First-principles data

crystal	space group	system	theory	computed band gap [eV]
TaRh5Ga4	P4/mmm	(110) surface, 8.3 Å film	HSE06	0.0
Y3Rh2Sn	-	film with its surfaces parallel to the (101) planes, approximately 10 Å thick, indexed in the ordered unit cell, with Ir on the outermost Rh sites	HSE06	0.0